Simulation summary

[r²SCAN + SOC] C12H15BrN2O2 (P2_1/m): magnitude of the valence-band spin splitting = 0.00 meV, linear-in-k valence-band spin-splitting parameter = 0.00 eV Å, conduction-band spin splitting = 0.00 meV, conduction band spin splitting parameter αc = 0.00 eV Å
[r²SCAN + SOC] Tl3AgS2 (C2/m): magnitude of the valence-band spin splitting = 0.00 meV, linear-in-k valence-band spin-splitting parameter = 0.00 eV Å, conduction-band spin splitting = 0.00 meV, conduction band spin splitting parameter αc = 0.00 eV Å
[r²SCAN + SOC] GeOSe (Cc): magnitude of the valence-band spin splitting = 7 meV, linear-in-k valence-band spin-splitting parameter = 0.16 eV Å, conduction-band spin splitting = 7 meV, conduction band spin splitting parameter αc = 0.22 eV Å
[r²SCAN + SOC] C4H4CdN6S4 (C2/c): magnitude of the valence-band spin splitting = 0.00 meV, linear-in-k valence-band spin-splitting parameter = 0.00 eV Å, conduction-band spin splitting = 0.00 meV, conduction band spin splitting parameter αc = 0.00 eV Å
[r²SCAN + SOC] SiBPN4 (R3): magnitude of the valence-band spin splitting = 6 meV, conduction-band spin splitting = 6 meV
[r²SCAN + SOC] In3SbSe6 (P21/m): magnitude of the valence-band spin splitting = 0.00 meV, linear-in-k valence-band spin-splitting parameter = 0.00 eV Å, conduction-band spin splitting = 0.00 meV, conduction band spin splitting parameter αc = 0.00 eV Å
[r²SCAN + SOC] Rb4Nb2Si8O23 (P-1): magnitude of the valence-band spin splitting = 0.00 meV, linear-in-k valence-band spin-splitting parameter = 0.00 eV Å, conduction-band spin splitting = 0.00 meV, conduction band spin splitting parameter αc = 0.00 eV Å
[r²SCAN + SOC] Cs2ThI4Br2 (C2/m): magnitude of the valence-band spin splitting = 0.00 meV, linear-in-k valence-band spin-splitting parameter = 0.00 eV Å, conduction-band spin splitting = 0.00 meV, conduction band spin splitting parameter αc = 0.00 eV Å
[r²SCAN + SOC] C22H20N6O10Zn (P-1): magnitude of the valence-band spin splitting = 0.00 meV, linear-in-k valence-band spin-splitting parameter = 0.00 eV Å, conduction-band spin splitting = 0.00 meV, conduction band spin splitting parameter αc = 0.00 eV Å
[r²SCAN + SOC] Sr4BiNTe (Cmcm): magnitude of the valence-band spin splitting = 0.00 meV, linear-in-k valence-band spin-splitting parameter = 0.00 eV Å, conduction-band spin splitting = 0.00 meV, conduction band spin splitting parameter αc = 0.00 eV Å
[r²SCAN + SOC] SnHPO4 (P2_1/c): magnitude of the valence-band spin splitting = 0.00 meV, linear-in-k valence-band spin-splitting parameter = 0.00 eV Å, conduction-band spin splitting = 0.00 meV, conduction band spin splitting parameter αc = 0.00 eV Å
[r²SCAN + SOC] ordered BiOI0.5Br0.5 (P4mm): magnitude of the valence-band spin splitting = 36 meV, linear-in-k valence-band spin-splitting parameter = 0.54 eV Å, conduction-band spin splitting = 23 meV, conduction band spin splitting parameter αc = 0.48 eV Å
[r²SCAN + SOC] Na2MgB4N4H20 (I4_1/a): magnitude of the valence-band spin splitting = 0.00 meV, linear-in-k valence-band spin-splitting parameter = 0.00 eV Å, conduction-band spin splitting = 0.00 meV, conduction band spin splitting parameter αc = 0.00 eV Å
[r²SCAN + SOC] NaC2O3N2H3 (P2_1/m): magnitude of the valence-band spin splitting = 0.00 meV, linear-in-k valence-band spin-splitting parameter = 0.00 eV Å, conduction-band spin splitting = 0.00 meV, conduction band spin splitting parameter αc = 0.00 eV Å
[r²SCAN + SOC] AgSbSe (Pnma): magnitude of the valence-band spin splitting = 0.00 meV, linear-in-k valence-band spin-splitting parameter = 0.00 eV Å, conduction-band spin splitting = 0.00 meV, conduction band spin splitting parameter αc = 0.00 eV Å
[r²SCAN + SOC] RhSbSe4 (C2/m): magnitude of the valence-band spin splitting = 0.00 meV, linear-in-k valence-band spin-splitting parameter = 0.00 eV Å, conduction-band spin splitting = 0.00 meV, conduction band spin splitting parameter αc = 0.00 eV Å
[r²SCAN + SOC] SrLaAgS3 (Cmcm): magnitude of the valence-band spin splitting = 0.00 meV, linear-in-k valence-band spin-splitting parameter = 0.00 eV Å, conduction-band spin splitting = 0.00 meV, conduction band spin splitting parameter αc = 0.00 eV Å
[r²SCAN + SOC] Rb3LiTi7O16 (P1): magnitude of the valence-band spin splitting = 0.00 meV, conduction-band spin splitting = 17 meV
[r²SCAN + SOC] BiSF (P3m1): magnitude of the valence-band spin splitting = 25 meV, conduction-band spin splitting = 220 meV, conduction band spin splitting parameter αc = 1.7 eV Å
[r²SCAN + SOC] K2CaZrSe4 (P2/m): magnitude of the valence-band spin splitting = 0.00 meV, linear-in-k valence-band spin-splitting parameter = 0.00 eV Å, conduction-band spin splitting = 0.00 meV, conduction band spin splitting parameter αc = 0.00 eV Å
[r²SCAN + SOC] C15H18BrNO4S (P2_1): magnitude of the valence-band spin splitting = 0.00 meV, conduction-band spin splitting = 1 meV
[r²SCAN + SOC] La2InN3 (C2/c): magnitude of the valence-band spin splitting = 0.00 meV, linear-in-k valence-band spin-splitting parameter = 0.00 eV Å, conduction-band spin splitting = 0.00 meV, conduction band spin splitting parameter αc = 0.00 eV Å
[r²SCAN + SOC] C10H8F3NO (P-1): magnitude of the valence-band spin splitting = 0.00 meV, linear-in-k valence-band spin-splitting parameter = 0.00 eV Å, conduction-band spin splitting = 0.00 meV, conduction band spin splitting parameter αc = 0.00 eV Å
[r²SCAN + SOC] Fr2AgAuCl6 (I4/mmm): magnitude of the valence-band spin splitting = 0.00 meV, linear-in-k valence-band spin-splitting parameter = 0.00 eV Å, conduction-band spin splitting = 0.00 meV, conduction band spin splitting parameter αc = 0.00 eV Å